* Ti-site-substituted SrTiO₃ in the perovskite structure (1 Ge per 8 f.u.), space group R3̄, zero stress, pseudocubic axes with a ≤ b ≤ c: PBEsol on r2SCAN+rVV10 geometries (remark: not checked against measurements; its symmetry isn't settled) mean Z*aa(Ge) 5.33 e, bb component of the Born effective charge tensor averaged over Ge sites 5.33 e, mean Born effective charge Z*cc of Ge 5.33 e, mean Z*aa(O) -3.15 e, bb component of the Born effective charge tensor averaged over O sites -3.15 e, mean Born effective charge Z*cc of O -3.15 e
* amorphous SiO2 with 4.1 OH per nm², HfCl4 adsorbed on a full inhibitor layer of 1,2,4-triazole (bound by triazole + OH* → C2H2N3* + H2O; 3.4 per nm²), 1.45 nm² cell: ωB97M-V//r2SCAN+rVV10 (remark: not checked against measurements; one patch of a glass that a learned potential made; the slab has a lower form) adsorption energy of the intact molecule, negative when bound -1.74 eV
* alpha-Al₂O₃, yttrium replacing aluminum, charge state 0, defect concentration 1×10²⁰ cm⁻³, orientational average: PBEsol (partly with r2SCAN force constants) + T-matrix and Boltzmann transport (remark: the same calculation in r2SCAN missed its lab check) lattice thermal conductivity κL at 300 K in the mass-only approximation for defect scattering 30.0 W/mK, LTC at 300 K with the defect modelled solely by changes in interatomic force constants 29.3 W/mK
* bare, unpassivated NiSi(010) (space group No. 62, Pnma setting, b shortest), surface Si atom (bonded to 4 Ni and Si, and to C of the adsorbate; 0.2 Å above the adsorbate-free surface's top heavy atom; one of 2 alike) beside reacted AlMe3 (split into C2H6Al (on Ni and Si) and CH3 (on Si)), surface coverage 0.89 nm⁻²: r2SCAN+rVV10 (remark: the thin slab distorts; the surface is metastable, as it has a lower form; other products may be lower) minimum Si–Ni bond length 2.28 Å, longest Si–Ni bond 2.49 Å, d(Si–Si) 2.49 Å, Si(surface)-C(adsorbate) bond distance 1.89 Å